DFT results

Formula & Case & Method & Result \\
\hline
gaseous XeF & name: xenon monofluoride & ωB97X-D3(BJ) & Hirshfeld charge on Xe 0.21 e; Hirshfeld charge on F -0.21 e; Hirshfeld spin density on Xe 0.33; Hirshfeld spin density on F 0.68 \\
gaseous XeF4⁻ & doublet, anion of: xenon tetrafluoride & ωB97X-D3(BJ) & Hirshfeld charge on Xe 0.67 e; lowest Hirshfeld partial charge on any F atom -0.52 e; highest net charge on an individual fluorine atom from Hirshfeld population analysis -0.31 e; Hirshfeld spin density on Xe 0.41; minimum stockholder (Hirshfeld) spin population at an individual F atom 0.02; maximum Hirshfeld atomic spin population for F 0.28 \\